Calculated properties

## RhCo in No. 141
r²SCAN results
remark: doubtful
volume: 12.8 Å³/atom

## TeSe₂ in No. 5, neutral Te_Se defect, 24-site supercell
LMBJ results
calculated widest gap near the Fermi level: 0.837 eV
calculated gap between filled and empty levels: 0.837 eV

## Ni₄ZnO₅ in No. 12
HSE12s results
remark: not the ground state
calculated widest gap near the Fermi level: 3.933 eV
calculated gap between filled and empty levels: 3.933 eV
largest spin moment on one atom: 1.803 μB

## B₄PAsBiSb in No. 6
PET-OMAD-S (machine-learned potential) results
formation energy: 0.32 eV/atom

## HfPdNiAl(112̄0) surface in No. 187, 8.3 Å thin film
HSE results
work function: 4.36 eV

## CaPb2SnTe4 in P2/m
LDA results
calculated widest gap near the Fermi level: 0.554 eV
calculated gap between filled and empty levels: 0.554 eV

## K₃RbAl₄As₄O₂ in No. 1
r²SCAN results
volume: 22.9 Å³/atom

## HfZrAg in No. 107
rev-vdW-DF2 results
density of states within about 0.2 eV of the Fermi level: 0.531 states/eV per atom
mean Fermi velocity: 4.297 10⁵ m/s